Computed values

## CoO (R3m, no. 160), -3% biaxial strain in the (0001) plane, other dimensions held
GGA-PBEsol results
remark: doubtful
energy relative to the unstrained cell: 21.58 meV/atom

## Mg7PbSe6Te2 (Amm2, no. 38), +2.4% uniaxial strain along [001]
PET-MAD-S 1.6 (machine-learned potential) results
energy relative to the unstrained cell: 1.360 meV/atom
uniaxial stress, positive in tension: 0.624 GPa